Calculated properties

With r2SCAN, we obtain for heavily doped SiGe (F-43m) with 3.12% substitution of Si by Mg ([Mg] = 7.3×10²⁰ cm⁻³) (long-range-ordered alloy, regularly spaced neutral dopants, constrained to the pristine r2SCAN cell, no SO coupling) (remark: not checked against measurements) a Mg magnetic moment of 0.00 Bohr magnetons and a magnetic moment on the nearest neighbors of Mg of 0.04 Bohr magnetons.